Simulation summary

* trigonal Al₂NP (P3m1), (112̄0) face, 8.7 Å thick film: r²SCAN IP 5.27 eV
* trigonal ordered In₀.₂₅Ga₀.₇₅Te₀.₂₅Se₀.₇₅ (P3m1), substitutional P on the Se site (P_{Se}) (site 2 of 3), 1 in every 12 substituted: PBE+D3(BJ) a 3.932 Å, length of lattice vector c 16.07 Å, ⟨d⟩ from the doped site to its 3 NNs 2.493 Å, lattice volume change on a per-atom basis -1.361 %